When orthorhombic IrCu (Pmmn, No. 59) is calculated with r2SCAN, the bulk modulus is 234 GPa. When rhombohedral InBNAs (R3m, No. 160) is calculated with PET-OMAD-S (machine-learned potential), the bulk modulus is 116 GPa.